Computed values

Li2HgSiS3Se (space group P1, No. 1)
functional: PBEsol+D3(BJ)
remark: doubtful: it includes the strain energy of another functional's geometry
total energy minus that of the Cm configuration in which 67% of pairs are unlike: 4.019 meV/atom